Calculated properties

When SnGe3Pb6 [I-4m2] is calculated with HSE, the calculated VBM–CBM gap is 0.0 eV.
When AlSc₂F₉ [P3̄m1] is calculated with r²SCAN, the calculated minimum vertical band gap is 7.186 eV.
When Ti2S [P-3m1] is calculated with GGA-PBEsol, the basal-plane resistivity due to electron-phonon scattering at 300 K is 52.08 micro-ohm cm, the ρc (phonon-limited, 300 K) is 36.85 micro-ohm cm, the electron-phonon coupling parameter is 0.217 and the mean free path of electrons at 300 K is 6.651 nm. Experimentally, Ti2S (Pnnm) has a resistivity of 300 μΩ cm (293 K).
When Zn₃CdSe₂Te₂ [P3m1] is calculated with PET-MAD-S 1.6 (machine-learned potential), the compression modulus is 48 GPa.
When NaGaSbH [P3m1] is calculated with GGA-PBEsol, the minimum optical phonon frequency ω_min at the Γ point (imaginary modes negative) is 93.47 cm-1.
When ScGd₃N [Pm3̄m] is calculated with HSE, the DOS within ~0.2 eV of EF is 0.737 states/eV per atom, the spin polarisation of the electronic states near the Fermi level is 40.40 %, the isotropic shear modulus μ (Hill approximation) is 36.86 GPa, the VRH-averaged elastic modulus E is 93.78 GPa, the single-crystal elastic constant C11 is 99.94 GPa and the single-crystal elastic constant C12 is 52.98 GPa.
When BiInSe₂ [R3m] is calculated with DFT-LDA, the calculated VBM–CBM gap is 0.7 eV.
When NiCoScB₂ [I4̄m2] (lattice parameters set to YCoNiB₂ values) is calculated with GGA-PBEsol, the bulk resistivity × MFP, c direction is 7.224 10⁻¹⁶ Ω m².
We ran HSE06+D3(BJ) on SbO₂F [Cc] and found that its calculated minimum vertical band gap is 3.500 eV.
When magnesium boronitride (Mg₃BN₃) [P4/mmm] ((001) biaxial strain, ε = -1%) is calculated with r²SCAN (remark: doubtful: two programs disagree under PBEsol), the lattice thermal conductivity in the c direction at 300 K is 15.50 W/mK.
We ran DD-RSH-CAM+SOC on bismuthinite (Bi2S3) [Pnma] (-2.4% uniaxial strain along [001], other dimensions held) and found that its calculated minimum vertical band gap is 1.373 eV. Experiment gives Bi2S3 (Pnma) a smallest direct gap of 1.7 eV (electrodeposited film).
We ran HSE on Heusler Co₂MnGe (under uniaxial strain of +1.6% in the [111] direction) (remark: without LO-TO splitting) and found that its maximum zone-center phonon frequency (no LO-TO splitting) is 279 cm-1.
We ran DSH on Lu2YBiO6 [R3] (on the lattice of Lu2BiSbO6) and found that its calculated VBM–CBM gap is 5.6 eV.
When PtSn₂Te₆ [P3̄m1] is calculated with r²SCAN+rVV10, the atomic volume is 30 Å³/atom.
We ran optPBE-vdW on Mo₂Ta₂C₃ [R3m] and found that its E_f is -0.3 eV/atom.
When B1 indium monophosphide (biaxially strained by +1% in the (110) plane, cell otherwise fixed) is calculated with vdW-DF-C09, the minimum optical phonon frequency ω_min at the Γ point (imaginary modes negative) is 152.8 cm-1.
When Ru₃NbTaHf [P4mm] is calculated with OFR2, the DOS within ~0.2 eV of EF is 0.835 states/eV per atom.
We ran r²SCAN+D3(BJ) on HgYO₆I [P312] and found that its E_f is -1.4 eV/atom.
We ran GGA-PBEsol on MgZn4S4Te [R3m] and found that its E_f is -0.8 eV/atom.
When CoMnZrGe [F4̄3m] ((001) biaxial strain, ε = +3%) is calculated with r²SCAN, the minimum optical phonon frequency ω_min at the Γ point (imaginary modes negative) is 169.4 cm-1.
We ran r²SCAN on In₄AsBi₃ [R3m] and found that its density is 6.710 g/cm3, its average nearest-neighbor distance ⟨dNN⟩ is 2.817 Å, its lattice parameter a is 4.663 Å, its lattice constant c is 45.77 Å and its average distance from the In site to its 4 nearest neighbors is 2.860 Å.
When GeSi₈C [R3m] (4 GPa) is calculated with SG4, the atomic volume is 17 Å³/atom.
When MoSnY₂O₈ [I4̄] is calculated with GGA-PBEsol (remark: without LO-TO splitting), the maximum zone-center phonon frequency (no LO-TO splitting) is 838 cm-1.
We ran HSE on Zn₅Se₄Te [I4̄m2] ((100) biaxial strain, ε = -1%) and found that its lattice constant c is 28.60 Å, its density is 5.337 g/cm3, its average nearest-neighbor distance ⟨dNN⟩ is 2.481 Å, its shortest Te nearest-neighbour distance is 2.601 Å, its longest Te bond length in the first coordination shell is 2.608 Å and its εzz (z normal to the (100) plane) is 0.737 %.